| Crystal | System | Theory | Wiberg bond order between the central In and the leaving P | IAO partial charge of the central In [e] | IAO charge q(P) of the leaving atom [e] |
|---|---|---|---|---|---|
| the second transition state in the aqueous cleavage of the In-P bond of In(OH)2(H2O)-PH2 (a cluster model of InP) by water | 6 further explicit waters, in pure water, hydrolysis; at this point: In-P breaks | ωB97M-V/SMD//B3LYP-D4 | 0.16 | 1.53 | 0.10 |